Within HSE06 hybrid DFT, substitutional calcium on the gallium site paired with substitutional calcium on the gallium site in wurtzite GaN (charge -1, spin 1/2, about Cs symmetry, nucleus: Ga with 4 N at 1.91 to 1.94 Å, 1.91 Å from the atom with the most spin, mean of 2 alike) (remark: the isotropic part lacks core polarization) is found to have a ⁶⁹Ga isotropic hyperfine coupling of -97.9 MHz and an anisotropic part (A∥ − a_iso)/2 of the ⁶⁹Ga hyperfine interaction of -1.40 MHz. Within binary-encounter-Bethe (BEB) theory on G0W0 levels//ωB97X-D3(BJ), gaseous Cu(nacnac)(PH3) (name: (N,N'-dimethyl-2,4-pentanediiminato)(phosphine)copper) (remark: not checked against measurements) is found to have a total EI cross section (8 eV) of 0.513 Å², a total EI cross section (10 eV) of 1.58 Å², a total EI cross section (12 eV) of 2.94 Å², a total EI cross section (15 eV) of 6.02 Å², a total EI cross section (20 eV) of 12.9 Å² and a total EI cross section (30 eV) of 22.9 Å². the second transition state in the aqueous cleavage of the B-O bond of BF2-OSi(OH)3 (a cluster model of borosilicate glass) by H3PO4 with H3O⁺ (3 further explicit waters, etchant at 1 mol/L, its parts already together, associative path; at this point: H transfer) was studied in B3LYP-D4/C-PCM, where its B(central)–O(leaving) bond length equals 1.494 Å and its magnitude of the imaginary vibrational frequency equals 596 cm-1. an adatom of Au on free-standing monolayer WSi2N4 was studied in HSE06 hybrid DFT, where its maximum stable charge state equals 0.00 e and its lower end of the range of stable charges equals -1 e. An N atom (in C12H33HfN4; bonded to 2 C and Hf; one of 3 alike) of reacted Hf(NEtMe)4 (turned into C12H33HfN4 (with H from the slab, on O)) on OH-terminated amorphous HfO2 (6.7 OH nm⁻²) (coverage = 0.42/nm2) was studied in PBEsol ΔSCF on r2SCAN+rVV10 geometries (remark: not checked against measurements; one small patch, and a learned potential made the glass; other products may be lower), where its binding-energy offset of the N 1s photoemission line from that of N bonded to one Hf and 2 C in Hf(NMeEt)4 gas equals -1.20 eV. Within r2SCAN meta-GGA, an In atom (bonded to 5 O; to 6 O without the defect; 3.08 Å from the defect) at an O vacancy holding one H (charge +1; as H on metal; the missing O was bonded to 3 Ga; nearest metals Ga at 1.9 Å, Ga at 1.9 Å, Ga at 2.6 Å, In at 3.2 Å and Ga at 3.3 Å) in amorphous In-Ga mixed oxide with a molar In-to-Ga ratio of 1:2 (remark: such values missed their lab check, which had only other elements; a learned potential made the glass) is found to have a ¹¹⁵In quadrupole coupling C_Q (eQV_zz/h) of -387 MHz and an asymmetry parameter η of the electric field gradient tensor of 0.62. B trapped at a vacancy of V in N1 V2 in P-31m, No. 162 (B with 1 N neighbors, incl. vacancy formation, μ_B from α-B, μ_V from elemental V) was studied in RPBE on rescaled r2SCAN geometries (remark: not checked against measurements), where its E_sol (no ZPE) equals 2.84 eV. Within binary-encounter-Bethe (BEB) theory on G0W0 levels//ωB97X-D3(BJ), gaseous Ni(OMe)2 (name: dimethoxonickel) (remark: not checked against measurements) is found to have a total EI cross section (10 eV) of 0.0118 Å², a total EI cross section (12 eV) of 0.550 Å², a total EI cross section (15 eV) of 1.66 Å², a total EI cross section (20 eV) of 4.23 Å², a total EI cross section (30 eV) of 8.09 Å² and a total EI cross section (50 eV) of 11.8 Å². Within HSE06 hybrid DFT, interstitial O near the interface of SiO2 on Si0.5Ge0.5(001) strained to Si (3.7 Å into the amorphous SiO2 from interface 2, bonded to 1 O + 1 Si at charge 0, bonded to 2 Si at charge -2) (remark: one site in one model; not converged with the cell's size; its depth differs with its charge; this method missed its lab check) is found to have a U_eff (q = -1) of -0.01 eV. an added nitrogen atom in amorphous TaC (highest transition state along the easiest infinite diffusion path in a single cell, Ta neighbor distances 1.91/1.98/2.00 Å, no ZPVE) was studied in RPBE on rescaled r2SCAN geometries (remark: not checked against measurements; a cell of the glass isn't fully settled; the settled glass's own saddles weren't calculated, which makes the barrier unsure; the chain of hops may not join up in DFT; for H in metallic glasses such barriers are mostly above the measured ones; a learned potential made the glass), where its overall activation barrier per atom for permeation from N2 in the gas phase equals 2.12 eV. Ca-Zr co-doped wurtzite AlN with 8.33% Ca and 8.33% Zr on the cation sites (uniform switching path through layered-hexagonal, (0001) film, ε_biax = 0%, one quasirandom Al40Ca4Zr4N48 cell) was studied in r2SCAN meta-GGA (remark: the same calculation in r2SCAN+rVV10 missed its lab check; real films switch at far lower fields), where its Ec,int from the path's maximum slope, forward direction equals 31.2 MV/cm and its intrinsic coercive field from the maximum slope of the switching path, backward equals 30.0 MV/cm. gaseous PF2 (name: phosphorus difluoride) was studied in binary-encounter-Bethe (BEB) theory on Hartree-Fock orbitals with an ωB97M-V threshold (remark: this method missed its lab check), where its peak value of the total electron ionisation cross-section Q_ion equals 4.70 Å². Within rev-vdW-DF2, the band of the in-plane vibration of H bonded to three Mo (mixed with the up-and-down vibration of H bonded to three Mo; the higher in wavenumber of 2 such; one mode per cell) at the reacting site after the step SiHMe3 → SiMe3* + H* on clean Mo(110) (1.1 nm² supercell) (remark: such values missed their lab check in r2SCAN+rVV10; the product may have lower forms) is found to have a harmonic frequency of 815 cm-1. the cleavage of the Zr–O bond of the zirconium silicate cluster model Zr(OSiH3)2(OH)-OSiH3 by OH⁻ in water (hydrolysis in 1 M etchant with 3 extra explicit solvent waters) was studied in ωB97M-V/SMD//B3LYP-D4 (remark: this method missed its lab check; includes the metal's uptake of water; the metal may hold too few waters; forms with a further bridge, which can be much lower, were left out), where its Gibbs free energy of association of the separated reactants into the reactant complex at 25 °C equals -68.7 kJ/mol and its Gibbs free energy of the product complex relative to the separated reactants at 25 °C equals -42.2 kJ/mol. An O atom (bonded to 2 In and 2 Ga; 2.61 Å from the defect) at an O vacancy (charge 0; the missing O was bonded to 2 In and 1 Ga; nearest metals In at 1.7 Å, Ga at 1.9 Å, In at 2.4 Å, In at 3.4 Å and In at 3.4 Å) in amorphous In-Ga mixed oxide with a molar In-to-Ga ratio of 2:1 was studied in LAK on r2SCAN geometries (remark: such values missed their lab check; a learned potential made the glass; it may ionize in a larger cell), where its electric quadrupole coupling constant C_Q of the O-17 nucleus equals 2.04 MHz. Zn2SnO4 (P4122) with a 3.12% Zr fraction on the Zn sublattice (7.7×10²⁰ cm⁻³) (neutral dopant in a periodic supercell, site coordinated by 6 O, undoped r2SCAN lattice parameters, site symmetry 2, without SOC) was studied in LAK on r2SCAN geometries (remark: not checked against measurements; another form is close in energy, and other methods may prefer it), where its valence-band shift ΔEv relative to the undoped crystal, aligned at the host cores equals -0.013 eV, its spectral weight retained by the valence band edge equals 86 %, its percentage contribution of zirconium to the valence band maximum (VBM) equals 0.0 %, its ΔEC on doping (host-core aligned) equals -0.038 eV, its unfolded spectral weight of the conduction band minimum equals 98 % and its Zr character at the bottom of the conduction band equals 0.5 %. An In atom (bonded to 5 O at 2.05 to 2.34 Å) in amorphous In-Ga-Zn oxide (In:Ga:Zn = 1:3:2) (defect-free, quenched sample 6) was studied in r2SCAN meta-GGA (remark: such values missed their lab check, which had only other elements; a learned potential made the glass), where its ¹¹⁵In quadrupole coupling C_Q (eQV_zz/h) equals -247 MHz and its asymmetry parameter η of the electric field gradient tensor equals 0.81. Within HISS, In on Hf's site near the interface of amorphous HfO2 on amorphous InGaZn4O7 (2.0 Å into the amorphous HfO2 from interface 2, at a site bonded to 8 O, Fermi level at the VBM of amorphous InGaZn4O7, against tetragonal In and hcp Hf) (remark: one site in one model; a hybrid's energy for a metal is a doubtful reference; not checked against measurements) is found to have an E_form(q = +1) of 6.42 eV. Si/Ti-terminated TiSi(210) with N in a subsurface interstitial position (axes b < c < a, the most weakly bound atom of an adsorbed layer of 5.1 N atoms/nm² (5 per cell), with the others left on the surface, most stable site 2.15 to 4.3 Å deep) was studied in r2SCAN+rVV10 on rescaled rev-vdW-DF2 geometries (remark: the same calculation in rev-vdW-DF2 missed its lab check on pure metals), where its E − E(N on surface) equals 1.05 eV. Within r2SCAN meta-GGA, fluorine substituting for oxygen in amorphous InGaZnO4 with a low density of 5.53 g/cm³ (3-fold O site, pre-defect distances 1.81/1.90 Å to Ga and 2.14 Å to In) (remark: a learned potential made the glass; not checked against measurements; one site in one model) is found to have a Fermi level, counted upwards from the conduction band minimum, at which the ion takes two electrons and parts into a neutral O vacancy and a distant ion (charge +1) of 0.54 eV. the reaction Ru(Me-amd)2(CO)2* → Ru(CH3NC(CH3)NCH2)(Me-amd)(CO)2* + H* on Al-terminated RuAl(100) precovered with 2.5 CH3 per nm² (1.61 nm² cell, Me-amd: N,N'-dimethylacetamidinate) was studied in rev-vdW-DF2 (remark: this method missed its lab check on clean surfaces' barriers; the barrier may be far too high, as the path may not begin at the reactant's lowest pose), where its barrier height from the adsorbed reactant to the transition state equals 1.61 eV. A Ga atom (bonded to 4 O; 2.96 Å from the defect) at an O vacancy holding one H (charge +1; as H on metal; the missing O was bonded to 3 Ga; nearest metals Ga at 1.7 Å, Ga at 2.1 Å, Ga at 3.0 Å, Ga at 3.0 Å and Zn at 3.1 Å) in amorphous Ga-Zn oxide (Ga:Zn = 2:1) was studied in r2SCAN meta-GGA (remark: not checked against measurements; a learned potential made the glass; without the cell's charged background, about 0.2 eV higher per unit of positive charge; with the core hole its sign may differ), where its Ga 1s XPS binding energy shift (initial-state approximation) referenced to the mean of all Ga sites in the defect-free film equals 0.66 eV and its change in the atom's initial-state Ga 1s binding energy on introducing the defect equals 0.04 eV. Within HSE06 ΔSCF on r2SCAN+rVV10 geometries, a surface Ga atom (bonded to H and 3 O; 0.1 Å above the adsorbate-free surface's top heavy atom) beside reacted GeH4 (split into GeH3 (on O) and H (on Ga)) on bare (010) face of beta-Ga2O3 (coverage = 0.73/nm2) (remark: its lab check passed, but had no case like this; the surface is metastable, as it has a lower form; its calibration, in a metal, may not carry over; other products may be lower) is found to have a binding energy Eb of the gallium 2p3/2 level with respect to the vacuum level of the surface without adsorbates (calibrated to one measured line) of 1123.09 eV. Within r2SCAN+rVV10, a 4-atom Re cluster on Rh(111) (unreacted with the surface) (remark: this method missed its lab check; the slab's magnetism may be an artefact) is found to have an E(heaped or upright) − E(flat-lying) of 1.22 eV.